Computed values

We ran r2SCAN+rVV10//rev-vdW-DF2 on the reaction Rh(CH2CHCHCH2)(Cp)* + O* → Rh(cyclo[CCHCHCHCH])(CH2CHCHCH2)* + OH* on Rh(111) precovered with 10.2 O per nm² (supercell area of 1.57 nm²) (remark: the same calculation in rev-vdW-DF2 missed its lab check on clean surfaces' barriers; an adsorbate's ring lies on the surface, and has nearly left its metal; the barrier may be too high, as the path starts above the reactants' lowest state; the slab's lower magnetic state isn't used) and found that its ΔE‡ from the separately adsorbed reactants is 2.20 eV.